Simulation summary

Compound; Space group; Functional; Result
beta-Cu2HgI4; I-42m; r2SCAN + spin-orbit coupling; "valence split off energy 0.43 eV; valence spin splitting 3 meV; conduction spin splitting 6 meV; conduction spin splitting coefficient α 0.27 eV Å"
Ba2SeCl2; No. 164; r2SCAN + spin-orbit coupling; "valence split off energy 0.32 eV; valence spin splitting 0.00 meV; valence spin splitting coefficient α 0.00 eV Å; conduction spin splitting 0.00 meV; conduction spin splitting coefficient α 0.00 eV Å"
ordered SrSe0.75S0.25; No. 166; r2SCAN + spin-orbit coupling; "valence split off energy 0.35 eV; valence spin splitting 0.00 meV; valence spin splitting coefficient α 0.00 eV Å; conduction spin splitting 0.00 meV; conduction spin splitting coefficient α 0.00 eV Å"
Hf2ZrPt4Sb4; No. 121; r2SCAN + spin-orbit coupling; "valence split off energy 0.54 eV; valence spin splitting 7 meV; valence spin splitting coefficient α 0.25 eV Å; conduction spin splitting 17 meV; conduction spin splitting coefficient α 0.43 eV Å"
Ca4MgS5; No. 71; r2SCAN + spin-orbit coupling; "valence split off energy 0.089 eV; valence spin splitting 0.00 meV; valence spin splitting coefficient α 0.00 eV Å; conduction spin splitting 0.00 meV; conduction spin splitting coefficient α 0.00 eV Å"
SbH; No. 12; r2SCAN + spin-orbit coupling; "valence split off energy 0.74 eV; valence spin splitting 0.00 meV; valence spin splitting coefficient α 0.00 eV Å; conduction spin splitting 0.00 meV; conduction spin splitting coefficient α 0.00 eV Å"
HgIn2Se3S; P1; r2SCAN + spin-orbit coupling; "valence split off energy 0.28 eV; valence spin splitting 0.00 meV; valence spin splitting coefficient α 0.20 eV Å; conduction spin splitting 0.00 meV; conduction spin splitting coefficient α 0.18 eV Å"
Na2ZrSe2S; No. 12; r2SCAN + spin-orbit coupling; "valence split off energy 0.33 eV; valence spin splitting 0.00 meV; valence spin splitting coefficient α 0.00 eV Å; conduction spin splitting 0.00 meV; conduction spin splitting coefficient α 0.00 eV Å"
Rb2NaNbTe4; No. 121; r2SCAN + spin-orbit coupling; "valence split off energy 0.42 eV; valence spin splitting 0.00 meV; valence spin splitting coefficient α 0.12 eV Å; conduction spin splitting 0.00 meV; conduction spin splitting coefficient α 0.08 eV Å"
cubic AlF3; -; r2SCAN + spin-orbit coupling; "valence split off energy 0.034 eV; valence spin splitting 0.00 meV; valence spin splitting coefficient α 0.00 eV Å; conduction spin splitting 0.00 meV; conduction spin splitting coefficient α 0.00 eV Å"
Mg2Sn2AsP3; No. 5; r2SCAN + spin-orbit coupling; "valence split off energy 0.13 eV; valence spin splitting 1 meV; valence spin splitting coefficient α 0.14 eV Å; conduction spin splitting 0.00 meV; conduction spin splitting coefficient α 0.12 eV Å"
Ag2In2Se3S; No. 5; r2SCAN + spin-orbit coupling; "valence split off energy 0.15 eV; valence spin splitting 6 meV; valence spin splitting coefficient α 0.19 eV Å; conduction spin splitting 0.00 meV; conduction spin splitting coefficient α 0.09 eV Å"
Na3CeSc3Se8; R-3m; r2SCAN + spin-orbit coupling; "valence split off energy 0.32 eV; valence spin splitting 0.00 meV; valence spin splitting coefficient α 0.00 eV Å; conduction spin splitting 0.00 meV; conduction spin splitting coefficient α 0.00 eV Å"
Na4LiCl5; C2/m; r2SCAN + spin-orbit coupling; "valence split off energy 0.12 eV; valence spin splitting 0.00 meV; valence spin splitting coefficient α 0.00 eV Å; conduction spin splitting 0.00 meV; conduction spin splitting coefficient α 0.00 eV Å"
Na2MgGeSe4; No. 121; r2SCAN + spin-orbit coupling; "valence split off energy 0.22 eV; valence spin splitting 0.00 meV; conduction spin splitting 0.00 meV"
MgBe2S3; No. 9; r2SCAN + spin-orbit coupling; "valence split off energy 0.088 eV; valence spin splitting 0.00 meV; valence spin splitting coefficient α 0.06 eV Å; conduction spin splitting 0.00 meV"
CdZnTeSe; Cc; r2SCAN + spin-orbit coupling; "valence split off energy 0.62 eV; valence spin splitting 0.00 meV; conduction spin splitting 0.00 meV; conduction spin splitting coefficient α 0.07 eV Å"
zincblende ZnO; -; r2SCAN + spin-orbit coupling; "valence split off energy 0.042 eV; valence spin splitting 0.00 meV; conduction spin splitting 0.00 meV"
Cs4(SH)2Se; No. 139; r2SCAN + spin-orbit coupling; "valence split off energy 0.24 eV; valence spin splitting 0.00 meV; valence spin splitting coefficient α 0.00 eV Å; conduction spin splitting 0.00 meV; conduction spin splitting coefficient α 0.00 eV Å"
Mg2TeSe; I-42d; r2SCAN + spin-orbit coupling; "valence split off energy 0.65 eV; valence spin splitting 0.00 meV; conduction spin splitting 0.00 meV"
RbLu2CuSe3S; Cmcm; r2SCAN + spin-orbit coupling; "valence split off energy 0.10 eV; valence spin splitting 0.00 meV; valence spin splitting coefficient α 0.00 eV Å; conduction spin splitting 0.00 meV; conduction spin splitting coefficient α 0.00 eV Å"
MgZnS2; Pna21; r2SCAN + spin-orbit coupling; "valence split off energy 0.066 eV; valence spin splitting 0.00 meV; valence spin splitting coefficient α 0.09 eV Å; conduction spin splitting 0.00 meV"
RbAg3TiSe4; P-43m; r2SCAN + spin-orbit coupling; "valence split off energy 0.051 eV; valence spin splitting 0.00 meV; conduction spin splitting 0.00 meV"
BaPo; Fm-3m; r2SCAN + spin-orbit coupling; "valence split off energy 2.50 eV; valence spin splitting 0.00 meV; valence spin splitting coefficient α 0.00 eV Å; conduction spin splitting 0.00 meV; conduction spin splitting coefficient α 0.00 eV Å"
CaMgSe2; R-3m; r2SCAN + spin-orbit coupling; "valence split off energy 0.40 eV; valence spin splitting 0.00 meV; valence spin splitting coefficient α 0.00 eV Å; conduction spin splitting 0.00 meV; conduction spin splitting coefficient α 0.00 eV Å"
BaBe2As2; No. 139; r2SCAN + spin-orbit coupling; "valence split off energy 0.37 eV; valence spin splitting 0.00 meV; valence spin splitting coefficient α 0.00 eV Å; conduction spin splitting 0.00 meV; conduction spin splitting coefficient α 0.00 eV Å"
BaAcAsTe; No. 160; r2SCAN + spin-orbit coupling; "valence split off energy 0.50 eV; valence spin splitting 0.00 meV; conduction spin splitting 7 meV; conduction spin splitting coefficient α 0.32 eV Å"
CsGaAsH; No. 156; r2SCAN + spin-orbit coupling; "valence split off energy 0.25 eV; valence spin splitting 0.00 meV; conduction spin splitting 0.00 meV; conduction spin splitting coefficient α 0.16 eV Å"
Na4SrHg3F12; No. 204; r2SCAN + spin-orbit coupling; "valence split off energy 0.026 eV; valence spin splitting 0.00 meV; valence spin splitting coefficient α 0.00 eV Å; conduction spin splitting 0.00 meV; conduction spin splitting coefficient α 0.00 eV Å"
SrBe2AsP; I4mm; r2SCAN + spin-orbit coupling; "valence split off energy 0.21 eV; valence spin splitting 0.00 meV; conduction spin splitting 0.00 meV"
Cu2InAlTe4; No. 121; r2SCAN + spin-orbit coupling; "valence split off energy 0.48 eV; valence spin splitting 0.00 meV; conduction spin splitting 15 meV; conduction spin splitting coefficient α 0.48 eV Å"
LaIrF6; No. 225; r2SCAN + spin-orbit coupling; "valence split off energy 0.77 eV; valence spin splitting 0.00 meV; valence spin splitting coefficient α 0.00 eV Å; conduction spin splitting 0.00 meV; conduction spin splitting coefficient α 0.00 eV Å"